Simulation summary

r²SCAN gives As substituting for Ge (AsGe) (site 1 of 2) in Mn3Fe3Ge2 (P-6m2, hexagonal) (1 out of 6) a lattice constant a of 5.356 Å, a lattice constant c of 4.284 Å, a mean distance from the doped site to its 12 nearest neighbours of 2.700 Å and a change in volume per atom of 1.942 %.

r²SCAN gives Sr2Ni4Mg3Zn3 (Cmmm, orthorhombic) a computed band gap of 0.00 eV.

r²SCAN gives the (001) surface plane of MgSnSi2O6 (C2/c, monoclinic) (5.1 Å slab) an electron affinity of 2.20 eV.

AM05 predicts that the (010) surface plane of ordered Mg0.5Zn1.5Rh (P2_1/m, monoclinic) (6.0 Å slab) (remark: doubtful: it includes the strain energy of another functional's geometry) has a surface energy of 1.92 J/m².

HSE06 predicts that MgSO4 (I4_1/amd, tetragonal) has a formation energy of -1.95 eV per atom. Measurements on MgSO4 (orthorhombic) find a formation enthalpy of -2.2079 eV/atom (298 K).

HSE06 predicts that a (110) film of Y5Te (≈13 Å thick, Y → Sc substitution at the outermost Y sites) has a work function of 2.86 eV.

HSE12 gives a neutral Al vacancy (next to 4 Al and 8 Mn) in Mn2AgAl3 (P4/mmm) (24-atom cell) a density of states within about 0.4 eV of the Fermi level of 0.255 states/eV per atom, a spin polarisation near the Fermi level of -10.08 %, a net spin moment of the cell of 27.84 μB and a largest spin moment on one atom of 3.781 μB.

mBEEF predicts that CaFeC (P4/nmm, tetragonal) (remark: doubtful: it includes the strain energy of another functional's geometry) has a formation energy of 0.01 eV per atom.

BLYP gives W substituting for Cu (WCu) in delafossite YCuO2 (R-3m, rhombohedral) (1 out of 13) (remark: doubtful: it includes the strain energy of another functional's geometry) a substitution energy of 3.03 eV.

PBEsol predicts that the (100) surface plane of Y5PtS4 (I4/mmm, tetragonal) (7.8 Å slab) has a work function of 3.09 eV.

DD-RSH-CAM predicts that Sb substituting for Cu in chalcopyrite CuGaS2 (I-42d) (1 in 8) has a computed widest gap near the Fermi level of 1.947 eV and a computed gap between filled and empty levels of 1.947 eV. Experiment gives undoped CuGaS2 (chalcopyrite, I-42d) a band gap of 2.43 eV (300 K).

HSE06 gives Hg substituting for Zn (HgZn) in Sc3Cu2Zn3 (P-62m, hexagonal) (1 out of 9) a substitution energy of -0.29 eV.

HISS gives the (11-20) surface plane of ordered InP0.75As0.25 (P3m1, trigonal) (4.2 Å slab) a computed band gap of 2.86 eV.

r²SCAN predicts that a neutral La-site vacancy (VLa) (site 1 of 5) in La12Y3In (P4/mmm, tetragonal) (32 atoms per supercell) (remark: doubtful: the cells may differ in a second way, such as a distortion that only some of them made, so their differences needn't come from the stated change) has a density of states within about 0.4 eV of the Fermi level of 1.325 states/eV per atom.

HSE06 gives S substituting for Cl (SCl) (site 2 of 2) in RbCl (R3m, rhombohedral) (1 out of 14) a lattice constant a of 4.633 Å, a lattice constant c of 24.00 Å, a mean distance from the doped site to its 6 nearest neighbours of 3.381 Å and a change in volume per atom of 0.769 %.

HSE06 gives CaBi2TiO6 (R3, rhombohedral) a computed widest gap near the Fermi level of 4.192 eV and a computed gap between filled and empty levels of 4.192 eV.

r²SCAN gives TaWMoSe6 (Cm) a density of states within about 0.4 eV of the Fermi level of 0.339 states/eV per atom.

r²SCAN predicts that Ru substituting for W (RuW) in WAs2 (C2/m, monoclinic) (1 out of 12) has a density of states within about 0.4 eV of the Fermi level of 0.360 states/eV per atom.

PBEsol predicts that Fe substituting for Ga (FeGa) in chalcopyrite AgGaSe2 (doped with 10% iron) has a net spin moment of the cell of 4.968 μB and a largest spin moment on one atom of 3.369 μB.

TM gives the (110) surface plane of L10 CoNi (6.9 Å slab) a density of states within about 0.2 eV of the Fermi level of 1.075 states/eV per atom, a spin polarisation near the Fermi level of -70.75 % and a largest spin moment on one atom of 1.958 μB.

AM05 predicts that the (11-20) surface plane of Mg4Rh2SnGe (P-6m2, hexagonal) (11.0 Å slab) has a density of states within about 0.2 eV of the Fermi level of 0.441 states/eV per atom.

PBEsol gives a neutral Pt vacancy (next to 6 Se) in a sheet of VPt2SSe5 (27-atom cell) (remark: doubtful: the moment doesn't fit the electron count, so bands are partly filled on this k-mesh) a net spin moment of the cell of 2.731 μB and a largest spin moment on one atom of 0.872 μB.

LDA gives YInGa2Al2N6 (C2, monoclinic) a mean electron effective mass of 0.24 electron masses.

vdW-DF predicts that the (010) surface plane of Ca2Pd2Bi (C2/c, monoclinic) (11.3 Å slab) has a computed band gap of 0.00 eV.